Simulation summary

Compound, Space group, Functional, Atomic volume [Å³ per atom]
orthorhombic CaY2O4, "Cmcm, no. 63", r2SCAN meta-GGA, 14.1
hexagonal AuTaS2, "P-6m2, no. 187", r2SCAN meta-GGA, 18.6